Simulation summary

Task: estimate the LAK result for h-WO3 [P6/mmm, no. 191] (ε_biax = +2% in the (11-20) plane, all other strains zero).
Answer: CBM effective mass 0.31 mₑ
Measurements on unstrained WO3 (P21/c) find an electron mass of 0.9 m_e (298 K, approximate value).

Task: estimate the TASK result for C8H12S4 [P-1, no. 2] (remark: doubtful).
Answer: CBM effective mass 2.81 mₑ

Task: estimate the LDA result for C6H8N2O2 [P2_1/c, no. 14].
Answer: CBM effective mass 2.29 mₑ

Task: estimate the optB88-vdW result for Na3PSe4 [Pmn2_1, no. 31].
Answer: CBM effective mass 0.38 mₑ

Task: estimate the MS2 result for Sc2YAlO6 [R-3].
Answer: CBM effective mass 1.72 mₑ

Task: estimate the r2SCAN+D3(BJ) result for C7H8N4Te [P21] (remark: doubtful).
Answer: CBM effective mass 4.48 mₑ

Task: estimate the TASK result for YScSe2O6F2 [Pm, no. 6] (ε_biax = +1.6% in the (010) plane) (remark: doubtful).
Answer: CBM effective mass 1.98 mₑ

Q: What does PBEsol give for GeSc2S4 [C2/m, no. 12] (remark: doubtful)?
A: The CBM effective mass is 0.76 mₑ.

Task: estimate the PBEsol result for CsH5P2O8 [P-1, no. 2] (ε_biax = +3% in the (100) plane, all other strains zero).
Answer: CBM effective mass 0.51 mₑ

Q: What does r²SCAN give for C8H7ClO2Ru [P-1, no. 2] (ε_biax = +3% in the (001) plane)?
A: The CBM effective mass is 2.97 mₑ.

Q: What does r²SCAN give for CdZn4Se4Te [R3m, no. 160] (remark: doubtful: the gap is so narrow that the bands may be inverted)?
A: The CBM effective mass is 0.09 mₑ.

Task: estimate the PBEsol result for NaC9H7O7 [P-1, no. 2] (uniaxial strain ∥ [001]: -1.5%, transverse dimensions constant) (remark: doubtful).
Answer: CBM effective mass 7.94 mₑ

Q: What does optPBE-vdW give for Pb2ScBiO6 [R-3] (-0.75% uniaxial strain along [0001])?
A: The CBM effective mass is 0.55 mₑ.

Task: estimate the TASK result for Pb3CdS2Se2 [R3m, no. 160] (remark: doubtful).
Answer: CBM effective mass 0.26 mₑ

Task: estimate the r2SCAN+D3(BJ) result for C2Cl4N3P [Cmcm, no. 63] (ε_biax = +0.5% in the (001) plane) (remark: doubtful).
Answer: CBM effective mass 4.52 mₑ

Q: What does rVV10 give for VS2H [R3m] (+1% uniaxial strain along [1-100]) (remark: doubtful)?
A: The CBM effective mass is 1.08 mₑ.